Crystal	Case	Method	Remark	Result
oxygen vacancy (V_O) in low-density amorphous InGaZnO4 (ρ = 5.24 g/cm³)	mean over 3 sites with 2 In + 2 Zn around the O site, Fermi level at the conduction band minimum, against ½O2	HSE06	a learned potential made the glass; not checked against measurements	formation energy (charge 0) 3.38 eV
COH on Ru(0001)	-	RPBE//rev-vdW-DF2	the same calculation in rev-vdW-DF2 missed its lab check	formation energy (against CH4(g), H2O(g) and H2(g)) 1.48 eV
CNC(CH3)(O)NC on Rh(111)	-	r2SCAN+rVV10//rev-vdW-DF2	the same calculation in rev-vdW-DF2 missed its lab check; the slab's lower magnetic state isn't used	formation energy (against CH4(g), NH3(g), H2O(g) and H2(g)) 6.92 eV
COOH adsorbed on Mo(110) precovered with 5.3 Cl per nm²	1.12 nm² cell	optB88-vdW//rev-vdW-DF2	the same calculation in rev-vdW-DF2 missed its lab check on clean surfaces	formation energy (against H2O(g), CH4(g) and H2(g)) 0.92 eV; change in adsorption energy from the clean surface (positive if weaker) 0.41 eV
HCO on Ir(111)	-	r2SCAN+rVV10//rev-vdW-DF2	the same calculation in rev-vdW-DF2 missed its lab check	formation energy (against CH4(g), H2O(g) and H2(g)) 1.19 eV